First-principles data

- clean AlN(10-10) surface, surface N atom (bonded to 3 Al, and to Mg of the adsorbate; 0.1 Å above the adsorbate-free surface's top heavy atom; one of 2 alike) beside intact adsorbed MgCp2, coverage 1.08 per nm²: r2SCAN+rVV10 (remark: partly dissociated, with a bond stretched by over 18%) shortest bond length N-Al 1.83 Å, longest bond length N-Al 1.88 Å, bond length N-Mg (to the adsorbate) 2.12 Å